Simulation summary

Li3PrPm2Se6 [C2/m] was studied in DFT-r2SCAN, where its m*_DOS (electrons) equals 1.1 m0, its Nc at room temperature equals 3e+19 cm^-3, its ΔE to next CB equals 0.55 eV, its hole effective mass mh* equals 0.74 m0, its mh* (DOS) equals 1.4 m0 and its Nv at room temperature equals 4.3e+19 cm^-3.

K2BaHgCl6 [R3] was studied in r2SCAN+rVV10, where its m*_DOS (electrons) equals 1.2 m0, its Nc at room temperature equals 3.3e+19 cm^-3, its ΔE to next CB equals 2.41 eV, its hole effective mass mh* equals 3.5 m0, its mh* (DOS) equals 14 m0 and its Nv at room temperature equals 1.3e+21 cm^-3.

Cs4Pm3HoS8 [R-3m] was studied in r2SCAN+rVV10, where its m*_DOS (electrons) equals 1.0 m0, its Nc at room temperature equals 2.7e+19 cm^-3, its ΔE to next CB equals 0.00 eV, its hole effective mass mh* equals 0.97 m0, its mh* (DOS) equals 1.9 m0 and its Nv at room temperature equals 6.7e+19 cm^-3.

ZnPuO4 [Pnc2] was studied in DFT-r2SCAN, where its m*_DOS (electrons) equals 2.6 m0, its Nc at room temperature equals 1.1e+20 cm^-3, its energy distance to the next-lowest conduction band with the same spin orientation equals 0.20 eV, its opposite-spin CB edge relative to the overall CB minimum equals 0.84 eV, its hole effective mass mh* equals 3.7 m0 and its mh* (DOS) equals 3.0 m0.